Relaxed structures from a DFT study of interstitial Ag at the Te core of the Frank partial of interstitial type in CdTe (F-43m)

They can include metastable forms and reference structures, such as a clean host or a free molecule. Learned potentials proposed many of the starting structures, and made any amorphous part.

The defect in the dipole's cell (AgCd312Te312, net moment 1 μB), relaxed in r2SCAN:
625
Lattice="24.1519 -24.6526 0.0031 23.9229 24.6526 -0.1369 0 0 18.5481" pbc="T T T"
Te 22.638 -0.451 -0.059
Cd 41.635 2.281 -0.072
Te 33.552 3.317 -0.068
Cd 28.048 4.23 -0.051
Cd 35.856 5.061 -0.067
Te 19.877 7.145 -0.051
Te 28.055 7.088 -0.084
Cd 22.601 8.014 -0.069
Cd 30.73 8.105 -0.109
Te 22.676 10.865 -0.09
Cd 25.37 11.789 -0.106
Cd 17.407 12.184 -0.065
Cd 25.417 -22.221 0.012
Cd 27.926 -18.43 0.002
Te 27.931 -15.613 -0.012
Cd 30.633 -14.79 0.014
Cd 22.637 -14.654 -0.019
Te 30.636 -11.968 -0.017
Te 22.636 -11.82 -0.026
Cd 33.405 -11.365 -0.033
Cd 25.308 -10.851 -0.023
Te 33.359 -8.51 -0.032
Cd 12.049 -8.155 -0.008
Te 25.341 -8.011 -0.031
Cd 36.134 -7.957 -0.016
Cd 19.934 -7.154 -0.035
Cd 28.048 -7.119 -0.027
Te 12.231 -5.325 -0.001
Cd 6.74 -5.122 -0.005
Te 36.08 -5.078 0.025
Te 28.105 -4.268 -0.028
Cd 14.596 -3.579 -0.002
Cd 30.847 -3.437 -0.023
Cd 22.635 -3.309 -0.039
Te 30.866 -0.549 0.007
Cd 16.982 0.352 0.029
Cd 33.59 0.35 -0.013
Cd 25.357 0.458 -0.035
Te 3.893 1.431 0.025
Te 25.326 3.311 -0.046
Te 17.035 3.351 0.031
Cd 19.762 4.264 -0.022
Te 9.037 5.235 -0.03
Te 11.858 8.524 0.019
Cd 14.691 8.762 -0.002
Te 14.631 11.633 -0.034
Cd 11.786 5.77 0.39
Cd 37.717 1.995 1.049
Cd 40.481 -1.373 2.025
Te 43.1 -2.343 2.126
Te 8.055 1.578 2.08
Cd 15.961 -7.572 2.244
Te 40.228 -5.809 2.188
Cd 42.978 -5.149 2.176
Te 16.049 -4.719 2.183
Te 10.722 -1.871 2.213
Cd 7.972 -1.21 2.188
Te 40.307 1.41 2.223
Cd 5.359 2.405 2.229
Cd 45.518 2.399 2.167
Cd 32.147 4.277 2.247
Te 37.393 4.52 2.232
Cd 39.949 5.778 2.153
Te 23.979 7.084 2.248
Te 32.111 7.181 2.21
Cd 26.683 8.016 2.235
Cd 34.566 8.682 2.158
Te 26.73 10.865 2.214
Te 34.692 11.529 2.176
Cd 21.379 11.869 2.232
Cd 29.396 11.88 2.198
Te 21.409 14.706 2.206
Te 29.438 14.733 2.185
Cd 24.1 15.603 2.196
Cd 32.02 15.934 2.179
Cd 16.078 16.028 2.223
Te 24.099 18.434 2.175
Cd 26.75 19.419 2.181
Cd 24.11 23.238 2.162
Te 24.232 -23.244 2.341
Te 21.391 -19.438 2.305
Cd 24.016 -18.421 2.309
Te 16.006 -16.056 2.305
Te 31.937 -15.795 2.313
Te 23.966 -15.594 2.302
Cd 18.6 -14.884 2.295
Cd 26.628 -14.64 2.307
Te 34.687 -12.373 2.311
Te 18.644 -12.048 2.286
Cd 13.293 -11.76 2.312
Te 26.636 -11.809 2.297
Cd 29.343 -10.951 2.3
Cd 21.261 -10.92 2.289
Te 37.422 -9.054 2.298
Te 13.433 -8.921 2.322
Te 21.306 -8.071 2.283
Te 29.367 -8.113 2.292
Cd 32.118 -7.37 2.282
Cd 23.98 -7.079 2.287
Te 8.158 -5.892 2.309
Cd 10.732 -4.686 2.284
Te 32.144 -4.501 2.297
Te 24.026 -4.23 2.278
Cd 18.579 -3.379 2.289
Cd 26.737 -3.321 2.289
Te 2.824 -2.398 2.324
Te 34.904 -0.88 2.347
Te 18.584 -0.496 2.256
Te 26.762 -0.466 2.286
Cd 29.487 0.43 2.322
Cd 21.269 0.486 2.262
Te 21.194 3.345 2.287
Te 29.451 3.296 2.269
Te 12.903 4.137 2.335
Cd 23.927 4.232 2.276
Cd 15.684 4.59 2.293
Te 5.067 5.216 2.295
Cd 7.744 6.037 2.346
Te 15.856 7.516 2.294
Cd 18.603 8.228 2.269
Te 18.65 11.085 2.252
Cd 13.338 12.734 2.285
Cd 34.926 -3.821 2.36
Cd 13.277 -0.44 2.379
Cd 10.548 9.451 2.372
Cd 37.069 0.03 4.018
Te 39.039 -2.05 4.354
Te 11.906 1.233 4.418
Cd 38.906 -4.837 4.509
Cd 44.372 -1.415 4.452
Te 14.946 -1.239 4.539
Te 44.263 1.393 4.466
Cd 9.271 2.289 4.525
Te 41.38 5.087 4.48
Te 35.965 7.915 4.476
Cd 30.733 8.105 4.531
Cd 38.491 9.277 4.492
Te 22.692 10.875 4.549
Te 30.767 10.979 4.518
Cd 25.385 11.805 4.534
Cd 33.3 12.313 4.499
Te 25.429 14.649 4.513
Te 17.37 15.001 4.542
Cd 28.09 15.648 4.505
Cd 20.114 15.705 4.523
Te 20.118 18.524 4.493
Te 28.102 18.49 4.49
Cd 22.799 19.413 4.492
Te 22.846 22.241 4.471
Cd 25.589 -22.241 4.605
Te 25.314 -19.418 4.615
Cd 20.068 -18.511 4.621
Cd 27.953 -18.452 4.619
Te 19.998 -15.697 4.616
Te 27.937 -15.63 4.616
Cd 30.636 -14.8 4.619
Cd 22.63 -14.648 4.615
Te 14.696 -12.532 4.626
Te 30.633 -11.976 4.615
Te 22.628 -11.815 4.612
Cd 33.388 -11.318 4.619
Cd 17.25 -11.234 4.607
Cd 25.302 -10.847 4.611
Te 9.503 -9.498 4.633
Te 33.354 -8.477 4.611
Te 17.34 -8.384 4.588
Cd 12.036 -8.159 4.647
Te 25.34 -8.007 4.608
Cd 36.136 -7.951 4.623
Cd 19.931 -7.173 4.604
Cd 28.048 -7.115 4.61
Cd 6.783 -5.043 4.619
Te 19.979 -4.309 4.592
Te 28.104 -4.264 4.611
Cd 14.723 -4.098 4.575
Cd 30.848 -3.439 4.617
Cd 22.655 -3.303 4.599
Te 6.806 -2.209 4.578
Cd 4.109 -1.37 4.617
Te 30.865 -0.55 4.648
Te 22.665 -0.447 4.585
Cd 33.59 0.349 4.627
Cd 17.271 0.49 4.591
Cd 25.38 0.461 4.607
Te 4.098 1.451 4.587
Cd 41.612 2.286 4.562
Te 25.341 3.315 4.591
Te 33.549 3.316 4.572
Te 17.018 3.397 4.605
Cd 28.06 4.234 4.588
Cd 19.757 4.278 4.596
Te 9.116 5.092 4.606
Cd 35.854 5.057 4.573
Te 28.058 7.091 4.555
Te 19.895 7.155 4.582
Cd 22.617 8.023 4.569
Te 11.856 8.311 4.624
Cd 14.653 8.746 4.602
Te 14.606 11.614 4.602
Cd 17.384 12.169 4.566
Te 12.137 -5.322 4.66
Te 36.081 -5.071 4.664
Cd 11.973 5.46 4.657
Ag 10.658 -1.458 4.855
Cd 37.71 1.994 5.7
Cd 13.074 -0.435 6.497
Cd 40.477 -1.373 6.67
Te 40.226 -5.813 6.826
Cd 42.975 -5.151 6.815
Te 43.096 -2.345 6.77
Cd 45.534 2.397 6.757
Cd 39.949 5.781 6.796
Cd 34.567 8.678 6.8
Te 34.691 11.525 6.82
Cd 29.401 11.893 6.836
Te 21.411 14.706 6.841
Te 29.45 14.748 6.824
Cd 24.101 15.604 6.83
Cd 32.03 15.963 6.806
Te 24.107 18.436 6.808
Cd 26.758 19.42 6.801
Cd 24.126 23.237 6.774
Te 24.251 -23.244 6.882
Te 21.391 -19.44 6.933
Cd 24.015 -18.424 6.92
Te 31.942 -15.807 6.92
Te 23.965 -15.596 6.928
Cd 18.598 -14.883 6.934
Cd 26.626 -14.64 6.922
Te 34.688 -12.39 6.921
Te 18.641 -12.047 6.934
Cd 13.297 -11.777 6.947
Te 26.634 -11.809 6.928
Cd 29.34 -10.951 6.926
Cd 21.26 -10.92 6.933
Te 37.42 -9.06 6.936
Te 21.304 -8.071 6.928
Te 29.365 -8.112 6.929
Cd 15.985 -7.621 6.949
Cd 32.116 -7.368 6.938
Cd 23.978 -7.077 6.926
Te 8.179 -5.855 6.935
Te 16.1 -4.766 6.935
Te 32.143 -4.499 6.941
Te 24.025 -4.227 6.925
Cd 18.617 -3.381 6.91
Cd 26.737 -3.319 6.932
Te 2.845 -2.396 6.92
Cd 8.021 -1.242 6.92
Te 18.637 -0.494 6.907
Te 26.76 -0.464 6.938
Cd 21.317 0.493 6.918
Te 40.305 1.409 6.866
Cd 5.35 2.404 6.937
Te 29.451 3.297 6.912
Te 21.207 3.35 6.903
Te 12.898 4.058 6.933
Cd 23.94 4.24 6.906
Cd 32.147 4.277 6.889
Te 37.393 4.524 6.873
Cd 15.657 4.586 6.895
Te 5.082 5.216 6.931
Cd 7.766 6.024 6.883
Te 23.983 7.091 6.892
Te 32.111 7.181 6.851
Te 15.855 7.508 6.907
Cd 26.687 8.023 6.875
Cd 18.602 8.225 6.893
Cd 10.558 9.43 6.889
Te 26.736 10.873 6.854
Te 18.649 11.082 6.882
Cd 21.377 11.869 6.864
Cd 13.337 12.727 6.924
Cd 16.076 16.023 6.859
Te 16.003 -16.053 6.953
Te 13.443 -8.938 6.957
Cd 10.733 -4.584 6.992
Cd 34.925 -3.822 7
Te 34.901 -0.881 6.989
Cd 29.486 0.43 6.964
Te 8.054 1.557 6.989
Te 10.74 -1.802 7.536
Cd 37.063 0.033 8.662
Te 14.695 -0.91 8.849
Cd 11.869 5.688 8.918
Te 39.029 -2.055 8.992
Cd 38.903 -4.844 9.146
Cd 44.393 -1.415 9.083
Te 44.296 1.394 9.077
Te 41.389 5.082 9.114
Te 35.967 7.917 9.12
Cd 38.488 9.29 9.139
Cd 33.298 12.33 9.136
Cd 28.078 15.631 9.144
Te 20.127 18.527 9.129
Te 28.074 18.471 9.126
Cd 22.809 19.42 9.125
Te 22.872 22.248 9.096
Cd 25.45 -22.23 9.21
Te 25.291 -19.406 9.242
Cd 27.928 -18.433 9.226
Te 27.931 -15.616 9.239
Cd 30.633 -14.796 9.213
Cd 22.634 -14.653 9.247
Te 30.635 -11.974 9.24
Te 22.631 -11.819 9.25
Cd 25.303 -10.849 9.245
Te 33.356 -8.513 9.249
Te 25.338 -8.008 9.246
Cd 28.045 -7.117 9.247
Te 19.973 -4.298 9.248
Cd 14.643 -3.815 9.158
Cd 22.652 -3.305 9.248
Te 6.731 -2.279 9.211
Cd 17.221 0.475 9.186
Te 3.935 1.426 9.177
Cd 41.644 2.283 9.185
Te 25.33 3.315 9.234
Te 33.551 3.316 9.213
Te 17.06 3.392 9.182
Cd 28.051 4.234 9.227
Cd 19.805 4.283 9.219
Cd 35.858 5.057 9.216
Te 28.057 7.091 9.195
Te 19.882 7.157 9.22
Cd 22.609 8.023 9.209
Cd 30.732 8.109 9.169
Te 11.863 8.459 9.23
Cd 14.688 8.748 9.206
Te 22.681 10.873 9.187
Te 30.768 10.984 9.155
Te 14.626 11.618 9.239
Cd 25.375 11.797 9.173
Cd 17.401 12.176 9.199
Te 25.417 14.64 9.153
Te 17.376 15.006 9.179
Cd 20.121 15.709 9.16
Cd 20.074 -18.508 9.253
Te 19.999 -15.694 9.255
Te 14.685 -12.519 9.28
Cd 33.403 -11.368 9.255
Cd 17.253 -11.257 9.268
Te 9.5 -9.479 9.266
Te 17.363 -8.407 9.277
Cd 12.052 -8.179 9.281
Cd 36.132 -7.96 9.26
Cd 19.941 -7.162 9.252
Te 12.195 -5.336 9.291
Cd 6.761 -5.104 9.254
Te 36.077 -5.081 9.301
Te 28.103 -4.265 9.252
Cd 30.845 -3.436 9.258
Cd 4.061 -1.391 9.259
Te 30.863 -0.548 9.29
Te 22.651 -0.447 9.261
Cd 33.588 0.35 9.268
Cd 25.37 0.462 9.26
Te 9.079 5.227 9.259
Cd 9.162 2.467 9.443
Cd 37.73 1.99 10.341
Te 11.801 2.025 10.981
Cd 40.481 -1.373 11.296
Cd 13.444 -0.437 11.255
Cd 42.975 -5.152 11.448
Te 43.101 -2.345 11.395
Cd 45.508 2.393 11.402
Te 12.984 4.518 11.401
Cd 39.957 5.777 11.429
Cd 34.565 8.693 11.437
Te 24.099 18.43 11.447
Cd 26.752 19.412 11.448
Cd 24.121 23.236 11.422
Te 24.223 -23.246 11.536
Te 40.226 -5.819 11.463
Te 16.003 -4.644 11.508
Cd 7.984 -1.337 11.532
Te 40.331 1.411 11.49
Cd 5.034 2.441 11.543
Te 29.448 3.297 11.549
Cd 32.145 4.281 11.526
Cd 15.929 4.538 11.531
Te 37.401 4.52 11.511
Cd 7.695 6.125 11.546
Te 23.971 7.079 11.528
Te 32.113 7.186 11.488
Cd 26.678 8.016 11.512
Cd 18.576 8.2 11.537
Te 26.732 10.867 11.491
Te 18.625 11.056 11.523
Te 34.692 11.543 11.455
Cd 21.358 11.852 11.506
Cd 29.398 11.892 11.473
Te 21.398 14.691 11.481
Te 29.454 14.748 11.46
Cd 24.089 15.596 11.47
Cd 16.072 16.017 11.496
Cd 32.035 15.973 11.452
Te 21.387 -19.443 11.568
Te 29.182 -19.403 11.559
Cd 24.009 -18.421 11.562
Te 16.013 -16.058 11.587
Te 31.915 -15.735 11.562
Te 23.966 -15.595 11.564
Cd 18.606 -14.883 11.581
Cd 26.627 -14.638 11.557
Te 34.692 -12.435 11.574
Te 18.648 -12.046 11.593
Te 26.637 -11.808 11.562
Cd 13.291 -11.737 11.601
Cd 29.343 -10.953 11.557
Cd 21.266 -10.918 11.571
Te 37.416 -9.074 11.572
Te 13.429 -8.892 11.622
Te 21.307 -8.069 11.574
Te 29.369 -8.114 11.561
Cd 15.944 -7.509 11.552
Cd 32.12 -7.375 11.563
Cd 23.982 -7.08 11.569
Te 8.191 -5.843 11.572
Cd 10.763 -4.583 11.598
Te 32.145 -4.505 11.574
Te 24.022 -4.23 11.57
Cd 34.926 -3.824 11.635
Cd 18.57 -3.376 11.555
Cd 26.734 -3.323 11.572
Te 2.838 -2.403 11.581
Te 10.802 -1.726 11.618
Te 34.905 -0.883 11.625
Te 18.503 -0.486 11.555
Te 26.755 -0.467 11.583
Cd 29.481 0.431 11.605
Cd 21.215 0.475 11.56
Te 7.667 1.446 11.557
Te 21.174 3.339 11.557
Cd 23.916 4.226 11.55
Te 15.804 7.463 11.552
Cd 10.555 9.371 11.602
Cd 13.333 12.715 11.557
Cd 37.067 0.029 13.3
Te 39.042 -2.051 13.626
Cd 44.375 -1.413 13.718
Te 44.289 1.396 13.731
Te 22.85 22.242 13.731
Cd 38.908 -4.838 13.781
Cd 14.642 -3.796 13.842
Te 14.513 -0.948 13.784
Cd 41.636 2.282 13.829
Te 33.553 3.318 13.846
Cd 35.86 5.061 13.848
Te 41.388 5.081 13.754
Te 28.054 7.087 13.83
Te 35.97 7.921 13.751
Cd 22.593 8.009 13.844
Cd 30.728 8.109 13.804
Cd 38.495 9.289 13.768
Te 22.674 10.86 13.823
Te 30.769 10.986 13.791
Cd 25.369 11.791 13.808
Cd 17.361 12.142 13.841
Cd 33.297 12.34 13.772
Te 25.415 14.634 13.787
Te 17.356 14.976 13.815
Cd 28.078 15.626 13.779
Cd 20.099 15.694 13.796
Te 20.114 18.515 13.765
Te 28.081 18.465 13.764
Cd 22.795 19.412 13.762
Cd 25.394 -22.233 13.883
Te 25.279 -19.406 13.887
Cd 20.076 -18.518 13.893
Cd 27.914 -18.428 13.887
Te 20.012 -15.705 13.891
Te 27.916 -15.61 13.885
Cd 30.607 -14.771 13.881
Cd 22.643 -14.652 13.888
Te 14.702 -12.518 13.904
Te 30.634 -11.953 13.882
Te 22.639 -11.82 13.887
Cd 33.406 -11.352 13.882
Cd 17.24 -11.183 13.895
Cd 25.312 -10.854 13.885
Te 9.505 -9.467 13.909
Te 33.36 -8.503 13.881
Te 17.314 -8.328 13.894
Cd 12.02 -8.077 13.931
Te 25.347 -8.014 13.883
Cd 36.137 -7.958 13.895
Cd 19.92 -7.154 13.884
Cd 28.054 -7.123 13.884
Cd 6.771 -5.111 13.903
Te 36.083 -5.079 13.936
Te 19.943 -4.29 13.881
Te 28.107 -4.271 13.887
Cd 30.848 -3.44 13.892
Cd 22.627 -3.305 13.881
Te 6.776 -2.287 13.887
Cd 4.105 -1.393 13.896
Te 30.866 -0.552 13.923
Te 22.607 -0.448 13.884
Cd 17.078 0.393 13.894
Cd 33.589 0.351 13.9
Cd 25.335 0.454 13.89
Te 3.873 1.422 13.882
Cd 8.8 2.321 13.938
Te 25.321 3.308 13.869
Te 17.001 3.357 13.907
Cd 28.044 4.229 13.863
Cd 19.764 4.26 13.882
Te 8.893 5.135 13.885
Cd 11.69 5.35 13.914
Te 19.861 7.138 13.86
Te 11.821 8.227 13.892
Cd 14.618 8.7 13.88
Te 14.584 11.566 13.875
Te 12.125 -5.233 13.97
Te 11.594 1.889 14.084
Cd 11.498 -0.98 14.228
Cd 37.73 1.991 14.976
Cd 40.485 -1.373 15.939
Te 43.104 -2.343 16.04
Cd 24.105 23.238 16.047
Te 40.228 -5.816 16.098
Cd 42.977 -5.15 16.087
Te 40.328 1.411 16.135
Cd 45.499 2.393 16.063
Te 37.4 4.522 16.144
Cd 39.957 5.779 16.068
Te 32.113 7.184 16.121
Cd 26.674 8.013 16.146
Cd 34.565 8.691 16.068
Te 26.73 10.863 16.125
Te 34.693 11.54 16.085
Cd 21.362 11.855 16.14
Cd 29.396 11.888 16.109
Te 21.397 14.693 16.113
Te 29.449 14.742 16.098
Cd 24.088 15.596 16.102
Cd 16.074 16.02 16.132
Cd 32.029 15.967 16.094
Te 24.093 18.429 16.081
Cd 26.747 19.407 16.08
Te 24.212 -23.245 16.225
Te 21.384 -19.443 16.214
Te 29.184 -19.39 16.216
Cd 24.005 -18.419 16.209
Te 16.012 -16.055 16.222
Te 31.912 -15.717 16.208
Te 23.968 -15.593 16.21
Cd 18.606 -14.883 16.202
Cd 26.63 -14.639 16.215
Te 34.694 -12.424 16.192
Te 18.65 -12.047 16.193
Te 26.639 -11.809 16.207
Cd 13.294 -11.742 16.211
Cd 29.346 -10.955 16.21
Cd 21.267 -10.917 16.204
Te 37.419 -9.068 16.207
Te 13.444 -8.899 16.215
Te 21.307 -8.069 16.195
Te 29.37 -8.116 16.205
Cd 15.932 -7.451 16.217
Cd 32.121 -7.376 16.201
Cd 23.981 -7.081 16.197
Te 8.182 -5.854 16.231
Te 15.962 -4.592 16.222
Te 32.146 -4.507 16.21
Te 24.02 -4.232 16.193
Cd 18.542 -3.368 16.194
Cd 26.732 -3.325 16.202
Te 2.817 -2.409 16.191
Cd 8.053 -1.408 16.241
Te 18.473 -0.486 16.225
Te 26.754 -0.469 16.2
Cd 29.48 0.43 16.233
Cd 21.182 0.467 16.196
Te 7.617 1.393 16.248
Cd 5.026 2.457 16.226
Te 21.169 3.333 16.199
Te 29.447 3.296 16.181
Cd 23.909 4.222 16.186
Cd 32.145 4.279 16.159
Cd 7.698 6.147 16.219
Te 23.968 7.075 16.16
Te 15.815 7.487 16.205
Cd 18.585 8.209 16.184
Cd 10.552 9.382 16.178
Te 18.63 11.065 16.159
Cd 13.336 12.72 16.199
Cd 10.703 -4.482 16.319
Cd 34.926 -3.826 16.27
Te 34.901 -0.886 16.257
Cd 15.878 4.557 16.282
Te 12.947 4.638 16.472
Te 10.765 -1.694 16.753
Te 11.981 2.069 16.982
Cd 37.066 0.028 17.924
Cd 9.313 2.483 18.177
Te 39.036 -2.053 18.262
Cd 38.905 -4.841 18.417
Cd 44.39 -1.414 18.362
Te 14.404 -0.758 18.405
Te 44.289 1.396 18.392
Te 41.388 5.081 18.392
Te 35.967 7.92 18.384
Cd 38.489 9.293 18.4
Te 30.768 10.98 18.426
Cd 33.299 12.326 18.407
Te 25.407 14.631 18.422
Cd 28.068 15.62 18.413
Cd 20.124 15.713 18.434
Te 20.126 18.531 18.403
Te 28.053 18.456 18.406
Cd 22.808 19.421 18.402
Te 22.869 22.25 18.38
Te 25.286 -19.398 18.531
Cd 20.074 -18.51 18.535
Te 20.002 -15.697 18.525
Te 14.686 -12.516 18.533
Cd 17.247 -11.239 18.509
Te 9.506 -9.485 18.544
Te 17.353 -8.389 18.481
Te 19.956 -4.294 18.502
Te 6.657 -2.307 18.526
Cd 4.011 -1.384 18.525
Te 17.379 15.013 18.453
